Calculated properties

BaVS<sub>3</sub> (P6<sub>3</sub>/mmc), on the lattice of BaHfS3 by DFT (PBE) -> average DOS within approximately ±0.2 eV of the Fermi level 0.460 states/eV per atom, spin polarization around the Fermi energy 87.30 %, highest spin moment of any atom 1.047 μB
BiAlN<sub>2</sub> (R-3m), at 12 GPa by DFT (PBEsol) -> average DOS within approximately ±0.2 eV of the Fermi level 0.117 states/eV per atom
TaWRu<sub>6</sub> (P4/mmm) by DFT-LDA -> average DOS within approximately ±0.2 eV of the Fermi level 1.041 states/eV per atom
B2 TiRu (Pm-3m), -1.6% biaxial strain in the (001) plane by DFT (PBE) -> average DOS within approximately ±0.2 eV of the Fermi level 0.261 states/eV per atom, Fermi velocity averaged over the Fermi surface 7.141 10⁵ m/s, energy difference ΔE with respect to the unstrained lattice 11.87 meV/atom, mean biaxial stress (tension positive) -7.786 GPa